Q: What does r²SCAN, with a whole hole give for NH4F (P63mc)?
A: The N K-edge XANES first-peak cross section (full core hole) is 4.495 Mb, the N K-edge first-peak energy with a full core hole is 406.5 eV, the energy of the first inflection in the nitrogen K-edge XANES in the full core-hole (FCH) approximation is 404.0 eV and the N K-edge XANES main peak position with a full core hole is 406.5 eV.

Q: What does r2SCAN meta-GGA give for rhombohedral NiO3Pt (R3c, #161) (temperature: 300)?
A: The four-phonon (4ph) share of scattering among the phonons responsible for heat transport at room temperature from the Peierls–Boltzmann equation in r2SCAN is 2.4 % and the MFP below which phonons contribute 50% of κ_lat at room temperature (r²SCAN, BTE) is 234.3 nm.

Task: estimate the r²SCAN+rVV10 result for a monoclinic Ag2Cd3I18Mg5(001) slab (C2, #5).
Answer: surface formation energy 0.10 J/m2

Q: What does r2SCAN meta-GGA give for tetragonal perovskite O3PbTi?
A: The hydrostatic piezoelectric coefficient d_h is 72.1 pC/N, the lowest principal piezoelectric d coefficient (E ∥ polar axis) is -16.6 pC/N, the maximum shear-mode piezoelectric charge coefficient is 86.2 pC/N and the largest squared coupling factor of the thickness-shear mode is 29.4 %.

Q: What does r2SCAN meta-GGA give for a monoclinic AgAsGeSe3(010) slab (Cc, #9)?
A: The E_vac − E_VBM is 5.41 eV.

Q: What does the Boltzmann equation for a metal (on r²SCAN's electron-phonon coupling, with PBEsol's spin-orbit correction) give for rhombohedral B4HfNSc2 (R-3m, #166) (spin-orbit: if heavy)?
A: The r2SCAN electron-phonon resistivity at room temperature, SOC-corrected where applicable is 14.94 μΩ-cm, the minimum eigenvalue of the electron-phonon resistivity tensor ρ_e-ph at room temperature is 13.23 μΩ-cm, the ratio of the largest to the smallest principal resistivity is 1.52, the electronic mean free path ℓ at room temperature from r²SCAN, with any spin–orbit coupling correction included is 13.2 nm, the electron Drude lifetime τ_D at room temperature from r2SCAN, with spin–orbit correction if any is 20.8 fs and the electrical resistivity of a square nanowire 8 nm wide at room temperature (r2SCAN, with any SOC correction) is 31.3 μΩ-cm.

Q: What does r2SCAN meta-GGA give for Li3MgGeP3 (Cm)?
A: The crystal density is 2.38 g cm⁻³, the E_hull (compound itself excluded from the hull) is 46 meV per atom and the crystal binding energy relative to isolated atoms is 3.17 eV atom⁻¹.

Task: estimate the vdW-DF3-opt2 result for rhombohedral ClCsRb (R3m, #160).
Answer: crystal density 2.54 g cm⁻³, E_hull (compound itself excluded from the hull) 85 meV per atom and density of states at the Fermi level 0.38 per eV per atom

Task: estimate the HSE06+D3 result for cyclodecasulfur (S).
Answer: theoretical energy gap 2.97 eV
Measurements on S (native sulfur, Fddd) find a band gap of 2.6 eV (approximate).

Task: estimate the r²SCAN+U result for CsNiO2 (P-1).
Answer: formation energy per atom -1.21 eV atom⁻¹

Q: What does r²SCAN+rVV10 give for a cubic F3N(530) slab (I-43m, #217)?
A: The surface formation energy is 0.04 J/m2.

Q: What does HSE06+D3 give for rhombohedral O2Ti (R-3, #148)?
A: The magnetic moment is 0.00 μB per atom.